rev-vdW-DF2 predicts that the band of the O-H stretch of OH bonded to Hf and Zr (one mode per cell) at the reacting site after the step Zr-O-H* + Hf(NMe2)4 → Zr-O-Hf(NMe2)3* + HNMe2 (earlier: ZrCl4 binds at O-H and loses Cl as HCl, then H2O replaces the grafted group's Cl with OH, releasing HCl (three times)) on (101)-oriented alpha-cristobalite SiO2 with 4.9 Q3 Si-OH surface sites per nm² (1.6 nm² cell) (remark: not checked against measurements; the product may have lower forms) has an out-of-plane IR intensity per cell of 1.1 km/mol.

r2SCAN gives sulfur on the phosphorus sublattice at the In-core 90° Shockley partial dislocation in InP (space group F-43m, #216) (Burgers vector 1/6⟨112⟩, line along ⟨110⟩, glide plane (111), core structure: glide set, with the double-period reconstruction, one defect per 16.7 Å of line) (remark: this method missed its lab check in Si; includes the potential of a charged line, which depends on the cell) a dislocation binding energy for a Fermi level 0.54 eV above the valence band maximum, positive if attractive of 0.54 eV and a dislocation binding energy for a Fermi level 1.03 eV above the valence band maximum, positive if attractive of 0.54 eV.

r²SCAN on HSE06 geometries predicts that an O self-interstitial neighboring Si on the Hf site in ordered Hf0.5Zr0.5O2 (space group Pc, #7) (polar orthorhombic phase, Hf and Zr in alternate (001) planes, charge +1, spin 1/2, about C1 symmetry, nucleus: Zr with 7 O at 2.03 to 2.31 Å, 2.91 Å from the atom with the most spin) (remark: this charge is never the stable one; the isotropic part is numerically unsure by about 3 MHz; the isotropic part lacks core polarization; in a test radical the isotropic part was over 25% off the all-electron value) has a ⁹¹Zr isotropic hyperfine coupling constant of -1.62 MHz.

r²SCAN+rVV10 gives the etch step (*N)SiF3 + ClF3(g) → *N(ClF2) + SiF4(g) (ClF3 breaking the last Si-N back bond; once the site has reacted with 2 HF) on amorphous Si3N4 surface bearing 4.3 fluorine atoms and 4.3 NH groups per square nanometer (at the Si that starts bonded to F at 1.57, F at 1.58, F at 1.58 and N at 1.67 Å, whose 1.67 Å bond breaks, 1.16 nm² cell) (remark: one patch of a glass that a learned potential made; one site of one small amorphous model; the surface is metastable, as it has a lower form) a ΔZPE_ads (before reaction) of 0.02 eV.

r²SCAN on HSE06 geometries predicts that Ru on the Zr site in monoclinic O2Zr (space group P21/c, #14) (charge -1, spin 1/2, about C1 symmetry, nucleus: O with 3 Zr at 2.13 to 2.28 Å and 1 Ru at 2.23 Å, 2.23 Å from the atom with the most spin) (remark: in a test radical the isotropic part was over 25% off the all-electron value) has an a_iso(¹⁷O) of -7.16 MHz and a uniaxial hyperfine constant b of the oxygen-17 nucleus (A∥ = a + 2b) of -2.51 MHz.

RPBE gives Ag diffusion along the coincidence interface of Cu(111) with Si-terminated 3C-SiC(111) (matched at 13:9 surface cells, rotated by 13.9°, SiC strained by -1.4% and -1.4%) (remark: the same calculation in r2SCAN missed its lab check; an idealized interface) an E_seg relative to the most stable bulk Cu site (negative = bound) of -0.12 eV.

r2SCAN gives cleavage along the (111) plane of PbS (space group Fm-3m, #225) (cut between atomic planes 1.73 Å apart, with Pb outermost on one side and S on the other) (remark: not checked against measurements) an ideal cleavage strength (rigid separation) of 16.1 GPa and a displacement jump at peak traction of 0.95 Å.

harmonic transition-state theory on RPBE//rev-vdW-DF2 gives dissociation of MoO2(acac)2* into MoO(acac)2* and O* on Mo(321) predosed with 7.8 H per nm² (1.67 nm² cell, acac: acetylacetonate) (remark: the barrier may be far too high, as the path may not begin at the reactant's lowest pose; no saddle was found on the path; may be too fast, as any rise to the separated fragments isn't counted) a log10 of the forward rate constant in s⁻¹ at 200 °C of 1.7, a log10 of the forward rate constant in s⁻¹ at 300 °C of 3.8, a log10 of the forward rate constant in s⁻¹ at 400 °C of 5.2 and a log10 γ (reaction probability per gas-phase collision with the surface, no blocking by the layer, 300 °C) of 0.0.

PBEsol ΔSCF on r²SCAN+rVV10 geometries gives a Si atom (in C3H9Si; bonded to 3 C, and to C of the surface) of the adsorbed product of the step C-H* + SiMe3(NMe2) → C-SiMe3* + HNMe2 on diamond(111) with a full monolayer of H, one on each top C (coverage 1.14 per nm²) (remark: its lab check passed, but had no case like this; the product may have lower forms) a Si 2p3/2 binding energy (referenced to the vacuum level of the adsorbate-free surface, calibrated to one measured line) of 104.54 eV.

r2SCAN predicts that S migration by the interstitial mechanism in TaSi2 (space group P6222) (at rest S takes a site of Si and pushes that atom out, at the highest saddle for diffusion in three dimensions, S next to 4 Si and 2 Ta, host Si displaced off the lattice sites) (remark: rough, from a coarse k-mesh) has a relaxation volume ΔV_rel of 19.1 Å³.

r²SCAN with HSE06 band edges predicts that Sn on the Zn site in ordered Mg0.5Zn0.5O (space group Pmc21, #26) (an ordered alloy) (remark: an unsure finite-size correction; such peaks were too low in GaN) has a luminescence peak if a centre of charge +1 captures a hole radiatively of 1.92 eV.

LAK on r²SCAN geometries predicts that bulk GaAs (F-43m) in which 3.12% of the arsenic sites are occupied by tin (impurity density 6.9×10²⁰ cm⁻³) (periodic array of neutral dopants, at the undoped r2SCAN lattice, no spin-orbit coupling) (remark: not checked against measurements) has a hole–dopant coupling strength (RMS matrix element × cell volume, Δk = 0.55 Å⁻¹, 0.27 eV from the VBM) of 160 eV Å³.

PBEsol on r²SCAN geometries predicts that vacancy-mediated migration of K in AlRh (space group Pm-3m, #221) (on Al's site, paired with a vacancy of Al) (remark: not checked against measurements) has a vacancy–solute binding energy, positive for attraction of -0.08 eV.

transition-state theory on HSE06-D3(BJ)//r²SCAN+rVV10 predicts that the reaction N2H4(g) → N2H3* + H* (dissociative adsorption; N2H3 goes to the In atom and H to the N atom) at two bonded surface atoms (bare In and bare N) on clean (11-20)-oriented InN surface (1.40 nm² cell) (remark: r2SCAN+rVV10 missed its lab check on barriers; a higher saddle may lie on the way) has a log10 k (s⁻¹) for barrier crossing from the adsorbed state, 400 °C of 4.8, a log10 k (s⁻¹) for barrier crossing from the adsorbed state, 550 °C of 6.4 and a log10 k (s⁻¹) for barrier crossing from the adsorbed state, 700 °C of 7.5.

HSE06 on r²SCAN+rVV10 geometries gives wurtzite ZnO with Li on 4.17% of the cation sites and Sc on 4.17% of the cation sites (stress-free, one quasi-random Zn44Li2Sc2O48 cell) (remark: this method missed its lab check) a computed bandgap energy (counting any defect levels) of 2.69 eV.

HSE06 gives C on O's site next to interstitial H in bixbyite In2O3 (space group Ia-3) (charge 0, spin 1/2, about C1 symmetry, nucleus: In with 5 O at 2.15 to 2.26 Å, 1 C at 2.16 Å and 1 H at 2.41 Å, 2.16 Å from the atom with the most spin) (remark: this charge is never the stable one; the isotropic part lacks core polarization) a principal ¹¹⁵In hyperfine coupling constant of smallest magnitude of -63.5 MHz, an A(¹¹⁵In) principal value (second largest in magnitude) of -99.5 MHz and a principal ¹¹⁵In hyperfine coupling constant of largest magnitude of -102 MHz.

HSE06 gives HfO2:Ba,W (6.25 and 6.25 cat%, respectively) in the monoclinic P21/c phase (stress-free, one quasi-random Hf28Ba2W2O64 cell) (remark: not checked against measurements) a shortest pseudocubic lattice parameter of 5.150 Å, an intermediate pseudocubic lattice parameter of 5.203 Å and a length of the longest pseudocubic cell edge of 5.435 Å.

PBEsol predicts that CuAlP2Se6 monolayer, CuInP2S6 structure type (in a form with the mobile ion in the middle plane, moved towards the phosphorus, on the polar form's lattice) (remark: not checked against measurements) has a relative energy with respect to the polar structure of 0.64 meV per 10-atom cell.

HSE06 ΔSCF on r²SCAN+rVV10 geometries predicts that a surface Ge atom (bonded to 3 Ge, and to Se of the adsorbate; 0.4 Å below the adsorbate-free surface's top heavy atom) beside reacted H2Se (split into HSe (on Ge) and H (on Ge)) on bare Ge(100), with buckled dimers (p(2×2)) (coverage 0.78 per nm²) (remark: its lab check passed, but had no case like this; a 3p hole stands in for the 3d one; other products may be lower) has a Ge 3d5/2 binding energy (referenced to the vacuum level of the adsorbate-free surface, calibrated to one measured line) of 33.79 eV and a Ge 3d5/2 relative binding energy (substrate line set to zero) of -0.03 eV.

a mean-field microkinetic model on rev-vdW-DF2 (worse than guessing on published processes) gives thermal ALD of W on W(110) from WH2Cp2, then O2, then H2 (doses: 10 Pa for 2 s then 100 Pa for 10 s then 100 Pa for 10 s, with 5 s purges) (remark: this model missed its lab check; the precursor already loosens a ligand as it lands; the model has no sink for the precursor's carbon, so any that stays limits growth; no sign that the precursor is stable; saturation is unsure, as dense layers rebuild the surface; rests on which adsorbates are assumed to crowd each other; the precursor may go on decomposing, so the real window may end far lower; the film may be impure) a top of the ALD temperature window over a 50 to 400 °C sweep of 400 °C.

r²SCAN+rVV10 predicts that the etch step *HfF + HF(g) → *HfF-F + H (on 1 O), where F is shared with Hf (HF splitting its H-F bond; once the site has reacted with 1 HF) on bare m-HfO2(001) surface (1.06 nm² cell) (remark: not checked against measurements; the surface is metastable, as it has a lower form) has a reactant adsorption energy before reaction (negative means binding) of -0.36 eV and a ΔE from the separated reactants to the product of -2.65 eV.

r2SCAN gives an O atom (bonded to 3 Ga; 3.64 Å from the defect) (the lower in coupling of 2 such) at interstitial H (charge +1; as a hydroxyl; nearest metals Ga at 2.3 Å, Ga at 2.4 Å, Ga at 2.6 Å, Ga at 3.3 Å and Ga at 3.3 Å) in amorphous Ga-Zn mixed oxide with a molar Ga-to-Zn ratio of 2:1 (remark: such values missed their lab check; a learned potential made the glass; the sign means little, as η is near 1) a ¹⁷O C_Q of 4.26 MHz and a η (EFG) of 0.93.

rev-vdW-DF2 predicts that the reaction AlHI2* → AlI2* + H* on Al-terminated NiAl(100) has a transition-state Al–H bond length for the bond being broken of 2.62 Å, a magnitude of the imaginary frequency at the transition state in the rigid-slab approximation of 62 1/cm, a transition-state net Bader charge of the adsorbate of -1.33 e and a ZPE difference between transition state and initial state of -0.02 eV.

LAK on r²SCAN geometries predicts that an O atom (bonded to 2 Ga and 1 Zn; 3.18 Å from the defect) at an O vacancy with one H 4.0 Å away (charge -1; as H on metal; the missing O was bonded to 1 In, 1 Ga and 1 Zn; the metals nearest to the vacant site are Ga at 1.4 Å, In at 1.7 Å, Zn at 2.2 Å, Zn at 3.3 Å and In at 3.5 Å) in InGaZnO4 in the amorphous state (remark: such values missed their lab check; a learned potential made the glass; metals trap two of the electrons, and in HSE06 such forms are almost never as stable as charge +1) has a ¹⁷O C_Q of 3.71 MHz.